Calculated properties

[r2SCAN+rVV10] tetragonal Rb2CuO2Cl4 (I4/mmm): mh (∥ ab) = 5.7 mₑ
[r2SCAN] orthorhombic UY2O6 (Immm): effective hole mass parallel to a = 1.0 mₑ, effective hole mass parallel to b = 1.8 mₑ, c-axis hole mass mh,c = 2.2 mₑ